Simulation summary

With rev-vdW-DF2, we obtain for cubic Sr6SnO8 in No. 225 (remark: doubtful: it includes the strain energy of another functional's geometry) a ΔE_f of -2.8 eV per atom.
With HSE06 hybrid DFT, we obtain for rhombohedral ZnAlAsSe in No. 160 a ΔE_f of -0.7 eV per atom.
With LAK, we obtain for cubic Mg2AuAg in No. 225 (I4/mmm symmetry prior to optimization) a ΔE_f of -0.3 eV per atom.
Calculations on tetragonal TiCo4Ag3 in No. 139 with optB88-vdW (remark: doubtful: it includes the strain energy of another functional's geometry) yield a ΔE_f of 0.3 eV per atom.
With PET-OMat-S (machine-learned potential), we obtain for tetragonal ZrIr2Cu in No. 123 a ΔE_f of -0.6 eV per atom.
With RPA@r2SCAN, we obtain for orthorhombic AgRhF4 in No. 65 a ΔE_f of -1.4 eV per atom.
With PBEsol+SOC, we obtain for orthorhombic Zr2ZnAl in No. 65 (remark: doubtful: it includes the strain energy of another functional's geometry) a ΔE_f of -0.4 eV per atom.
Calculations on trigonal Sc2O2S in No. 164 with GGA-PBEsol yield a ΔE_f of -3.1 eV per atom. As measured, Sc2O2S (hexagonal, P63/mmc) has a formation enthalpy of -1828 kJ/mol (298 K).
With r2SCAN meta-GGA, we obtain for monoclinic PtPdIn in No. 12 a ΔE_f of -0.5 eV per atom.
With HSE06 hybrid DFT, we obtain for cubic KTl2AlF6 in No. 225 a ΔE_f of -2.8 eV per atom.
With r2SCAN meta-GGA, we obtain for tetragonal Ag4Cu in No. 139 a ΔE_f of 0.1 eV per atom.
Calculations on Ga2Al2N3P in Cmm2 with r2SCAN meta-GGA yield a ΔE_f of -0.8 eV per atom.
Calculations on orthorhombic SrCaIr2Fe2Ge4 in No. 21 with optB86b-vdW (remark: doubtful: it includes the strain energy of another functional's geometry) yield a ΔE_f of -0.5 eV per atom.
Calculations on tetragonal Y3HfCu2 in No. 123 with r2SCAN meta-GGA yield a ΔE_f of -0.1 eV per atom.
Calculations on tetragonal Mg3ZnS4 in No. 121 with GGA-PBEsol yield a ΔE_f of -1.3 eV per atom.
Calculations on TiPtPd2 in P4/mmm with r2SCAN+rVV10 yield a ΔE_f of -0.8 eV per atom.
With GGA-PBEsol, we obtain for rhombohedral Hf2AlN in No. 166 a ΔE_f of -1.1 eV per atom.
Calculations on cubic NaLuRuH6 in No. 216 with AM05 yield a ΔE_f of -0.5 eV per atom.
With r2SCAN meta-GGA, we obtain for monoclinic K2ThSnSe4 in No. 10 a ΔE_f of -1.5 eV per atom.
With SCAN, we obtain for W2SiGe3 in C2 (remark: doubtful: it includes the strain energy of another functional's geometry) a ΔE_f of 0.2 eV per atom.
Calculations on tetragonal Ir3Ge in No. 140 with MS1 yield a ΔE_f of -0.1 eV per atom.
With r2SCAN meta-GGA, we obtain for orthorhombic LiPr2O3H in No. 71 a ΔE_f of -2.8 eV per atom.
Calculations on Ge3Sn in P-3m1 with PBEsol+SOC yield a ΔE_f of 0.0 eV per atom.
Calculations on monoclinic TaB2F8 in No. 12 with HSE06+D3(BJ) yield a ΔE_f of -2.4 eV per atom.